DFT results

When the (0001) surface of Hf3 In3 Zr1 [P63/m] (10.0 Å thick layer) is calculated with HSE06 hybrid DFT, the workfunction is 4.22 eV.
When the (100) surface of C1 Ca2 Ga1 Ni2 [Immm] (4.0 Å thick layer) is calculated with r2SCAN+rVV10, the workfunction is 3.46 eV.
When the (010) surface of Ni7 Zn3 [C2/m] (3.6 Å thick layer) is calculated with HSE06 hybrid DFT (remark: doubtful), the workfunction is 4.15 eV.
When the (110) surface of Cr1 Ti2 Zn1 [P4/mmm] (4.3 Å thick layer) is calculated with HSE06 hybrid DFT, the workfunction is 4.15 eV.